DFT results

When the etch step (*Si)3SiH + H2O(g) → (*Si)3Si(OH) + H2(g) (H2O replacing H) on Si(111), with one H on each top Si atom (1.15 nm² cell) is calculated with transition-state theory on ωB97M-V//r2SCAN+rVV10 with a CCSD(T) cluster correction (remark: r2SCAN+rVV10 missed its lab check on barriers), the log10 of the rate of crossing the barrier in s⁻¹ (from the gas at 1 Torr, per free site, 25 °C) is -24.8, the log10 of the rate of crossing the barrier in s⁻¹ (from the gas at 1 Torr, per free site, 250 °C) is -13.1, the log10 of the rate of crossing the barrier in s⁻¹ (from the gas at 1 Torr, per free site, 600 °C) is -6.6 and the log10 of the rate constant of crossing the barrier in s⁻¹ (from the adsorbed state, 25 °C) is -18.1.